Simulation summary

- Sr₂Au₂Al in Fdd2, neutral aluminum-on-gold antisite, 30 atoms per supercell, pure elements as reference: r2SCAN+rVV10 (remark: doubtful: it includes the strain energy of another functional's geometry) formation energy E_f 1.13 eV